Calculated properties

DFT (r2SCAN) run on polar orthorhombic (Pca21) HfO2 with Y on 6.25% of the cation sites and compensating vacancies on 1.56% of the O sites, (001) film at -3% biaxial strain, one quasi-random Hf30Y2O63 cell, uniform polarization reversal with the polar and spacer layers swapping roles (remark: the same calculation in r2SCAN+rVV10 missed its lab check; real films switch at far lower fields) finished: homogeneous-switching coercive field from the path's steepest slope, forward = 15.2 MV/cm, Ec,int from the path's maximum slope, backward direction = 11.7 MV/cm
LAK on r2SCAN geometries run on a-In–Ga–Zn–O with cation ratio In:Ga:Zn = 5:1:3, O atom (neighbours Ga at 1.89 Å (which has 5 O), In at 2.11 Å (4 O), In at 2.42 Å (6 O), In at 2.61 Å (6 O); 2.82 Å from the defect) at an O vacancy with one H 2.5 Å away (charge -1; as H on metal; the missing O was bonded to 2 In, 1 Ga and 1 Zn; the metals nearest to the vacant site are In at 1.8 Å, In at 1.9 Å, In at 2.7 Å, In at 3.3 Å and Ga at 3.6 Å) (remark: such values missed their lab check; a learned potential made the glass; it may ionize in a larger cell; metals trap two of the electrons, and in HSE06 such forms are almost never as stable as charge +1) finished: C_Q(¹⁷O) = -2.41 MHz, quadrupolar asymmetry parameter ηQ = 0.69
LC-ωPBE-D3(BJ)/SMD//B3LYP-D4 run on the aqueous cleavage of the Si-C bond of Si(OH)3-CH3 (a cluster model of a low-k organosilicate) by acid hydrolysis with H3O⁺, no further explicit waters, etchant at 1 mol/L, direct path with no adduct (remark: this method missed its lab check; the change with temperature is unreliable; a structure keeps a stray imaginary mode; with so few waters the barrier may be far off) finished: log10 of the Eyring rate constant per bond (s⁻¹) at 80 °C and 1 M etchant = -6.2, log10 of the Eyring rate constant per bond (s⁻¹) at 160 °C and 1 M etchant = -3.2
r2SCAN ΔSCF on r2SCAN+rVV10 geometries run on bare (-111) surface of monoclinic ZrO₂, surface O atom (bonded to 2 Zr, and to B of the adsorbate; level with the adsorbate-free surface's top heavy atom) beside intact adsorbed BCl3, adsorbed at an areal density of 0.75/nm² (remark: its lab check passed, but had no case like this) finished: O 1s core-level binding energy (CLBE, from the surface's pre-adsorption vacuum level, aligned to one measured peak) = 535.97 eV, ΔBE(O 1s) vs. the substrate peak = 0.82 eV, O 1s CLS in the initial-state approximation, relative to the substrate peak = -0.02 eV, O 1s final-state shift vs. the substrate line = 0.84 eV
DFT (r2SCAN) run on diffusion of the pair of substitutional Co and a vacancy on Al sites along the Σ3 (111)[1-10] symmetric tilt grain boundary in CsCl-type IrAl (remark: not checked against measurements; the defect probably lies lower away from the boundary) finished: migration barrier along [1-10] = 1.09 eV, migration barrier along [11-2] = 1.09 eV
DFT (r2SCAN) run on hexagonal Re in P6₃/mmc, #194, isolated [0001] nanowire with a diameter of 1.25 nm, made, 37-atom repeat unit, axial transport at 300 K, atomic-sphere projection finished: fraction of the ballistic conductance carried by undercoordinated atoms = 71.0 %
transition-state theory on HSE06-D3(BJ)//r2SCAN+rVV10 with a CCSD(T) cluster correction run on NH₂/NH-terminated β-Si₃N₄(10-10) (4.5 NH₂/nm², 4.5 NH/nm²), etch step (*N)3SiF + HCl(g) → (*N)2SiClF + *NH (HCl breaking the Si-N back bond), 1.32 nm² slab model (remark: r2SCAN+rVV10 missed its lab check on barriers; a higher saddle may lie on the way; a proton is already shared or passed in the adsorbed state) finished: log₁₀ of the surface reaction rate constant k (s⁻¹) from the adsorbed state at 25 °C = -25.5, log₁₀ of the surface reaction rate constant k (s⁻¹) from the adsorbed state at 250 °C = -9.1, log₁₀ of the surface reaction rate constant k (s⁻¹) from the adsorbed state at 600 °C = -0.4
RPBE run on lone Al atom adsorbed on Cu(100) with both in-plane lattice constants expanded by 1.5% (remark: not checked against measurements) finished: lowest hopping diffusion barrier = 0.493 eV, Ea for exchange with a surface atom = 0.450 eV
HSE06//r2SCAN+rVV10 run on Ge(100)-(2×1), with one Cl on each dimer atom, after adsorbing 3.1 O per nm², reaction 1/2 O2(g) → O(surface), 1.28 nm² cell (remark: r2SCAN+rVV10 missed its lab check on metals; a rebuilt layer, which a real surface needn't reach) finished: mean energy change of the reaction on going from zero to this coverage = -2.21 eV, mean differential reaction energy over the coverage step from 1.6 per nm² to this coverage = -2.10 eV
LAK on r2SCAN geometries run on gallium zinc oxide (amorphous, 2 Ga per 1 Zn), O atom (bonded to 3 Ga; 3.51 Å from the defect) at an O vacancy (charge 0; the missing O was bonded to 2 Ga and 1 Zn; nearest metals Ga at 1.4 Å, Ga at 1.7 Å, Zn at 2.3 Å, Ga at 3.1 Å and Ga at 3.1 Å) (remark: such values missed their lab check; a learned potential made the glass) finished: C_Q(¹⁷O) = 5.24 MHz
r2SCAN+rVV10 run on freestanding (001)-oriented Hf₀.₅Zr₀.₅O₂ thin film 6 cation layers thick, cut from the ferroelectric orthorhombic Pca2_1 phase, polar axis along c, alternating Hf/Zr layers, substitution of 2 F for one O, 1 per face per 26 Å² cell, face polarity labels taken from the as-cut slab (remark: not checked against measurements; the film left that phase as it relaxed, and what it became depends on the search) finished: excess energy normalised to surface area, averaged over both sides, taking the crystal and free HF and H₂O at 0 K as zero = 0.031 J/m2, energy measured from bulk monoclinic (P21/c) and reservoirs of free HF and H₂O at 0 K = 48.0 meV per cation, vacuum level of the positively polarized surface relative to the negatively polarized surface = 0.00 eV
DD-r2SCAN run on alpha-Al2O3 in R-3c, Re on Al's site, net spin 2 μB at charge 0 and 1 μB at charge -1 (remark: such values missed their lab check) finished: emission FWHM at 0 K for electron capture in charge state 0 = 0.67 eV, 0 K emission peak width (FWHM) for capture of a VBM hole by the -1 charge state = 0.73 eV
optB88-vdW//rev-vdW-DF2 run on Si adlayer on θ-CuAl₂(101) (Al/Cu termination), lateral cell area: 1.41 nm² (remark: not checked against measurements) finished: average formation energy per adsorbate at a coverage of 0.7 nm⁻², relative to gas-phase SiH₄ and H₂ = 0.11 eV, average formation energy per adsorbate at a coverage of 4.3 nm⁻², relative to gas-phase SiH₄ and H₂ = -0.21 eV
DFT-PBEsol run on copper at the coincidence-lattice interface between the (001) faces of W and TiN, 0.80 nm² of interface per solute atom, surface cell ratio 8:9, relative rotation 45°, residual TiN strain -0.2% / -0.2% (remark: not checked against measurements; an idealized interface, with no sites tried inside the TiN) finished: segregation energy at the most stable site, relative to a substitutional site in bulk W (negative = favorable segregation) = -2.36 eV
DFT (r2SCAN) run on cubic ZrN in Fm-3m, #225, stretched along [100] with all other stress components relaxed to a constant 2 GPa hydrostatic tension, stress and strain in excess of their hydrostatic values finished: volume change at 1% tensile strain = 0.6 %, volume change at 2.5% tensile strain = 1.6 %, volume change at 5% tensile strain = 3.4 %, volume change at 7.5% tensile strain = 5.1 %
RPBE//rev-vdW-DF2 run on C54-TiSi₂(111) surface step SiHCl₃(a) → SiHCl₂(a) + Cl(a) (Si-terminated, 4.4 CH₃CH(CH₃)O/nm² preadsorbed), lateral cell area: 1.36 nm² (remark: the layer has a lower arrangement that the search missed; the surface itself rearranges; counts from the reactant's rearranged layer; the search may have missed a lower arrangement of the layer; the barrier may be too low, as DFT didn't follow the whole path; a lower path may have been missed) finished: apparent activation energy relative to the gas-phase reactant = 2.75 eV
ωB97M-V//r2SCAN+rVV10 run on pristine monoclinic HfO₂(-111), ligand transfer O* + SOF2 → O-SOF* + F*, which hands F to a top Hf atom (originally bonded to 6 O), A = 1.31 nm² per surface cell (remark: not checked against measurements) finished: forward activation barrier starting from the adsorbed reactant = 0.06 eV, ΔETS (relative to the separated reactants) = -1.00 eV, Ea,rev = 1.76 eV, largest cumulative energy rise between any state and a later one on the reaction pathway = 0.06 eV
ωB97M-V//r2SCAN+rVV10 run on alpha-cristobalite SiO₂ (101) surface, single silanol coverage 4.9 /nm², reaction O-BEt2* + O3 → O-BEt(OOOEt)* (oxidant's insertion; following O-H* + BEt3 → O-BEt2* + C2H6; the grafted B is bonded to one O of the surface), lateral cell area of 1.63 nm² (remark: not checked against measurements; a state may be no true minimum; an electron probably moves on adsorption; the surface has already gained unpaired spins) finished: E_ads before reaction (negative = bound) = -0.40 eV
r2SCAN+rVV10 on rescaled r2SCAN geometries run on tetragonal Nb₄N₃ in I4/mmm, #139 finished: E_form = -1.21 eV atom⁻¹
DD-r2SCAN run on zinc-blende AlAs in F-43m, interstitial H, net spin 0 μB at charge +1 and 1 μB at charge 0 (remark: one charge is never the lowest (negative U); such values missed their lab check) finished: Franck–Condon shift dFC in charge state +1, from the geometry of charge state 0 = 1.76 eV, Franck–Condon shift dFC in charge state 0, from the geometry of charge state +1 = 0.48 eV
TASK on r2SCAN+rVV10 geometries run on polar Pca2_1 Hf₀.₅Zr₀.₅O₂(001) slab between the O faces of two RuO₂(100) electrodes shorted together, 8 cation planes thick, ordered alloy, rutile RuO2 strained to fit the film, abrupt single-domain model, polarization counted from cubic fluorite, with 1/2 O removed and 1/2 F added for each outermost cation at its top interface (remark: not checked against measurements; an electrode reconstructed; sensitive to spin) finished: difference in average electron barrier height of the two interfaces (polarization up minus down) = 0.34 eV
PBE0-D3(BJ) on r2SCAN+rVV10 geometries run on H₁₂Si₁₀₈ model of a-Si:H with 10% H, reaction Si-H + H2S → Si-SH + H2 of one molecule with one Si-H bond, reacting bond 1.5 Å long, chosen for a low transition-state energy, attacked atom Si bonded to 1 H and 3 Si, leaving atom H bonded to 1 Si (remark: a learned potential made the glass; the highest of 3 saddles; a higher saddle may lie on the way; the gap nearly closes, so one determinant may be unreliable) finished: calculated HOMO–LUMO gap of the transition-state cell at Γ = 1.50 eV
r2SCAN+rVV10 run on slab of Pca2_1 HfO₂(111) in contact on both sides with the (111) surface of short-circuited gold electrodes, monodomain ferroelectric 6 cation layers thick, fcc Au strained to be commensurate with it, sharp interfaces, zero of polarization at cubic fluorite (remark: the same calculation in HSE06 missed its lab check; the electrode is strained by up to 7.7%; an electrode reconstructed) finished: φBn at the interface where P points from the electrode into the film = 2.59 eV, EC − EF at the interface that the polarisation points towards = 2.04 eV, depth of the valence-band maximum below the electrode Fermi level (P away from the interface) = 2.35 eV, hole injection barrier at the electrode to which the polarization points = 2.91 eV
LAK on r2SCAN geometries run on a-InGaZnO₄ model prepared by cooling at 3 K/ps, In atom (bonded to 4 O; to 5 O without the defect; 2.40 Å from the defect) at an O vacancy holding one H (charge +1; as H on metal; the missing O was bonded to 2 In and 2 Zn; nearest metals Zn at 1.9 Å, In at 2.0 Å, Zn at 2.3 Å, In at 2.4 Å and Ga at 3.4 Å) (remark: such values missed their lab check, which had only other elements; a learned potential made the glass) finished: ¹¹⁵In quadrupole coupling C_Q (eQV_zz/h) = 337 MHz
LAK on r2SCAN geometries run on gallium zinc oxide (amorphous, 1 Ga per 1 Zn), O atom (bonded to 2 Ga and 1 Zn; 1.95 Å from the defect) at interstitial H (charge -1; as a hydroxyl; nearest metals Zn at 2.5 Å, Ga at 2.6 Å, Ga at 2.6 Å, Zn at 2.7 Å and Zn at 2.9 Å) (remark: such values missed their lab check; a learned potential made the glass; metals trap two of the electrons; the sign means little, as η is near 1) finished: C_Q(¹⁷O) = 4.37 MHz
r2SCAN+rVV10 run on hydroxylated wz-ZnO(0001) (5.6 μ-OH nm⁻²), surface Zn atom (bonded to 4 O, and to O of the adsorbate; 1.1 Å below the adsorbate-free surface's top heavy atom; one of 2 alike) beside the adsorbed product of the step OH* + MeOH → OMe* + H2O, adsorbed at an areal density of 0.92/nm² (remark: the slab has an unscreened polarization field; the product may have lower forms) finished: shortest Zn–O bond length = 1.98 angstrom, largest bond length d(Zn–O) = 2.19 angstrom, d(Zn–O_ads) = 2.22 angstrom
HSE06 on r2SCAN geometries run on gallium zinc oxide (amorphous, 5 Ga per 1 Zn), Ga atom (bonded to 6 O; 3.94 Å from the defect) at an O vacancy (charge +2; the missing O was bonded to 3 Ga; nearest metals Ga at 1.9 Å, Ga at 2.6 Å, Ga at 2.8 Å, Ga at 3.0 Å and Ga at 3.0 Å) (remark: such values missed their lab check; a learned potential made the glass; includes a lasting rearrangement of the glass) finished: ⁷¹Ga quadrupolar coupling constant C_Q = 15.3 MHz
RPBE ΔSCF on r2SCAN+rVV10 geometries run on uncovered (110) face of tungsten, Cl atom (in ClSi; bonded to Si) of reacted SiCl2 (split into ClSi (on W) and Cl (on W)), adsorbed at an areal density of 0.88/nm² (remark: its lab check passed, but had no case like this; other products may be lower) finished: BE(Cl 2p3/2) relative to the Fermi edge with single-line experimental calibration = 198.99 eV
harmonic transition-state theory on rev-vdW-DF2 run on reaction Ru(hfac)2(CO)2* → Ru(CF3C(O)CC(CF3)O)(hfac)(CO)2* + H* on Ru(0001) precovered with 0.6 hfac per nm², 1.59 nm² cell, hfac: hexafluoroacetylacetonate (remark: this method missed its lab check on clean surfaces' barriers; any barrier to entering the layer is left out; may be too fast, as any rise to the separated fragments isn't counted) finished: log10 of the unblocked reaction probability per gas-surface encounter at 300 °C (no blocking by the layer) = 0.0
PBEsol ΔSCF on HSE06 geometries run on amorphous HfO2 on amorphous InGaZnO4, Hf atom (bonded to 6 O at 2.00 to 2.20 Å; 2.5 Å from the defect's centre; 4.9 Å into the amorphous HfO2 from the interface) at an O vacancy (charge +2; 3.3 Å into the amorphous HfO2 from the interface) in a stack (remark: atoms' shifts narrowly missed their lab check; one small model of the interface; the frozen core made Hf's shifts 21% too large in test molecules) finished: Hf 4f CLS vs. the same atom with the defect absent = 0.29 eV, initial-state term of ΔEB(Hf 4f) relative to the same atom in the defect-free model = 0.26 eV, ΔEB^final(Hf 4f), screening term only, vs. the same atom without the defect = 0.03 eV
r2SCAN ΔSCF run on monoclinic HfO₂(010) sandwiched between Pt(111) electrodes, Hf atom (bonded to 4 O at 1.97 to 2.08 Å, 1 Pt at 2.67 Å and 1 N at 2.74 Å; bonded to the added N; 2.5 Å into the monoclinic HfO2(010) from the electrode's outer plane) at interstitial N (1.2 Å outside the electrode's outer plane) in a stack (remark: atoms' shifts narrowly missed their lab check; one small model of the interface; the oxide's binding energies are probably too high) finished: Hf 4f binding energy relative to gas-phase HfF₄ (solid referenced to the Fermi level, gas to the vacuum level) = -9.31 eV
DFT (r2SCAN) run on indium gallium oxide (amorphous, 1 In per 5 Ga), Ga atom (bonded to 4 O; 1.56 Å from the defect) at an O vacancy (charge +2; the missing O was bonded to 3 Ga; nearest metals Ga at 1.6 Å, Ga at 2.0 Å, Ga at 2.1 Å, In at 2.9 Å and Ga at 3.6 Å) (remark: not checked against measurements; a learned potential made the glass; without the cell's charged background, about 0.2 eV higher per unit of positive charge; with the core hole its sign may differ) finished: initial-state contribution to the Ga 1s binding energy shift from the average over Ga atoms in the defect-free film = 0.46 eV, defect-induced initial-state shift in the Ga 1s binding energy of the same atom = 0.81 eV